Computed values

Calculations on Ti4Hf2CN in P-3m1 (using the Ti4V2CN cell parameters) with PBEsol+SOC yield a near-Fermi-level density of states (DOS, window half-width ≈ 0.2 eV) of 0.743 states/eV per atom. With DFT (PBEsol), we obtain for O3-lithium nickel oxide (+1.5% biaxial strain parallel to (0001)) (remark: doubtful: the average over energy may be far from the value at the Fermi level itself, and can even change the other way) a near-Fermi-level density of states (DOS, window half-width ≈ 0.2 eV) of 0.601 states/eV per atom. Calculations on Ca2NbSnO6 in P4/mmm with DFT (PBEsol) yield a near-Fermi-level density of states (DOS, window half-width ≈ 0.2 eV) of 0.318 states/eV per atom. Calculations on Sn4SiGe5 in Imm2 (ε_biax = +3% in the (001) plane, all other strains zero) with r2SCAN meta-GGA yield a near-Fermi-level density of states (DOS, window half-width ≈ 0.2 eV) of 0.064 states/eV per atom, a strain energy Es of 18.91 meV/atom and an average in-plane stress (σxx + σyy)/2 (tensile > 0) of 3.454 GPa. With DFT (PBE), we obtain for WCu in R-3m (-0.75% biaxial strain parallel to (0001)) a near-Fermi-level density of states (DOS, window half-width ≈ 0.2 eV) of 0.593 states/eV per atom and an avg. Fermi velocity vF of 6.004 10⁵ m/s. Calculations on Pd2GeSi in P21 (+1.2% biaxial strain parallel to (001)) with DFT (PBEsol) yield a near-Fermi-level density of states (DOS, window half-width ≈ 0.2 eV) of 0.316 states/eV per atom, a strain energy Es of 1.695 meV/atom and an average in-plane stress (σxx + σyy)/2 (tensile > 0) of 1.560 GPa. With RPBE, we obtain for AgCu5Sn2 in Pm (ε_biax = +1% in the (001) plane, all other strains zero) a near-Fermi-level density of states (DOS, window half-width ≈ 0.2 eV) of 0.264 states/eV per atom. Calculations on EuPd2Ge2 in P4/nmm (+1.5% biaxial strain in the (110) plane) with PW91 (remark: doubtful) yield a near-Fermi-level density of states (DOS, window half-width ≈ 0.2 eV) of 0.977 states/eV per atom and a DOS spin polarization near EF of 48.21 %. Calculations on In2PBi in R3m with r2SCAN+rVV10 yield a near-Fermi-level density of states (DOS, window half-width ≈ 0.2 eV) of 0.135 states/eV per atom. With DFT (PBE), we obtain for LaY2TiO6 in P3m1 a near-Fermi-level density of states (DOS, window half-width ≈ 0.2 eV) of 0.235 states/eV per atom, a DOS spin polarization near EF of 99.99 % and a maximum local spin moment of 0.685 μ_B. Calculations on HfTa3Si4 in Pmm2 with SCAN yield a near-Fermi-level density of states (DOS, window half-width ≈ 0.2 eV) of 0.369 states/eV per atom. Calculations on TiTaWMo in Cmm2 with WC yield a near-Fermi-level density of states (DOS, window half-width ≈ 0.2 eV) of 1.075 states/eV per atom. Calculations on Cd2PtZn in P4/mmm with DFT (PBEsol) yield a near-Fermi-level density of states (DOS, window half-width ≈ 0.2 eV) of 0.368 states/eV per atom and an avg. Fermi velocity vF of 9.003 10⁵ m/s. With DFT (PBE), we obtain for NbO2 in Fm-3m a near-Fermi-level density of states (DOS, window half-width ≈ 0.2 eV) of 1.095 states/eV per atom and an avg. Fermi velocity vF of 2.003 10⁵ m/s. Calculations on Pb2Ga2Te5 in P-3m1 with SCAN yield a near-Fermi-level density of states (DOS, window half-width ≈ 0.2 eV) of 0.242 states/eV per atom. With DFT-LDA, we obtain for NiCdO4 in Amm2 a near-Fermi-level density of states (DOS, window half-width ≈ 0.2 eV) of 0.510 states/eV per atom and a maximum local spin moment of 0.001 μ_B. With DFT (PBE), we obtain for NbVMoSi6 in P2 a near-Fermi-level density of states (DOS, window half-width ≈ 0.2 eV) of 0.412 states/eV per atom. Calculations on Ga2B2N3P in Pmm2 with rSCAN yield a near-Fermi-level density of states (DOS, window half-width ≈ 0.2 eV) of 0.192 states/eV per atom. Calculations on L12 Cu3Ag (-1% biaxial strain parallel to (001)) with rVV10 yield a near-Fermi-level density of states (DOS, window half-width ≈ 0.2 eV) of 0.279 states/eV per atom. With optB88-vdW, we obtain for HfMoN2 in P-3m1 (+2.25% uniaxial strain along [1-100], other dimensions held) a near-Fermi-level density of states (DOS, window half-width ≈ 0.2 eV) of 0.357 states/eV per atom. With DFT (PBEsol), we obtain for Be4ReGa in F-43m (+3% uniaxial strain along [111], other dimensions held) a near-Fermi-level density of states (DOS, window half-width ≈ 0.2 eV) of 0.526 states/eV per atom and a longitudinal stress in uniaxial tension (+) or compression (−) of 6.083 GPa. Calculations on bcc platinum with RPBE yield a near-Fermi-level density of states (DOS, window half-width ≈ 0.2 eV) of 0.953 states/eV per atom. Calculations on Ta3VC4 in Pmmm (using the Ta3NbC4 cell parameters) with r2SCAN meta-GGA yield a near-Fermi-level density of states (DOS, window half-width ≈ 0.2 eV) of 0.406 states/eV per atom. With r2SCAN+rVV10, we obtain for platinum dibismuthide in I4/mmm (+2% biaxial strain parallel to (001)) a near-Fermi-level density of states (DOS, window half-width ≈ 0.2 eV) of 0.427 states/eV per atom and an average in-plane stress (σxx + σyy)/2 (tensile > 0) of 1.656 GPa. Calculations on WMoCo6 in P-6m2 (+5.4% shear strain between [1-100] and [0001]) with DFT (PBEsol) yield a near-Fermi-level density of states (DOS, window half-width ≈ 0.2 eV) of 0.808 states/eV per atom, a DOS spin polarization near EF of -5.57 %, a maximum local spin moment of 0.299 μ_B, a strain energy Es of 13.40 meV/atom and a stress in shear of 7.013 GPa. With r2SCAN+rVV10, we obtain for Ti6GaSb in P-6m2 (at 5 GPa) a near-Fermi-level density of states (DOS, window half-width ≈ 0.2 eV) of 0.905 states/eV per atom. With r2SCAN meta-GGA, we obtain for a sheet of tantalum disulfide a near-Fermi-level density of states (DOS, window half-width ≈ 0.2 eV) of 0.736 states/eV per atom and a mean 2D Young's modulus of 112.0 N/m. Calculations on palladium silicide in Fm-3m with DFT (PBEsol) yield a near-Fermi-level density of states (DOS, window half-width ≈ 0.2 eV) of 0.579 states/eV per atom and an avg. Fermi velocity vF of 5.601 10⁵ m/s. With r2SCAN meta-GGA, we obtain for D023 ZrAl3 in I4/mmm (+4.5% biaxial strain in the (001) plane, other dimensions held) a near-Fermi-level density of states (DOS, window half-width ≈ 0.2 eV) of 0.294 states/eV per atom, a strain energy Es of 56.46 meV/atom and an average in-plane stress (σxx + σyy)/2 (tensile > 0) of 10.46 GPa. Calculations on WSnS4 in Cmmm (at 3 GPa) with DFT (PBE) yield a near-Fermi-level density of states (DOS, window half-width ≈ 0.2 eV) of 0.452 states/eV per atom. With WC, we obtain for CuFeP in P-62m (at 6 GPa) a near-Fermi-level density of states (DOS, window half-width ≈ 0.2 eV) of 0.588 states/eV per atom, a DOS spin polarization near EF of -1.47 % and a maximum local spin moment of 1.722 μ_B. With rVV10, we obtain for NbVP2 in Imm2 (remark: doubtful) a near-Fermi-level density of states (DOS, window half-width ≈ 0.2 eV) of 0.257 states/eV per atom.